At the PBE+D3(BJ) level, hexagonal WO2 (P63/mmc, hexagonal) shows a stiffness matrix element C33 of 58.52 GPa and a stiffness matrix element C44 of 10.46 GPa. At the rev-vdW-DF2 level, WSSe (P-6m2) shows a stiffness matrix element C33 of 51.02 GPa, a stiffness matrix element C44 of 15.45 GPa and a VRH Poisson's ratio of 0.213.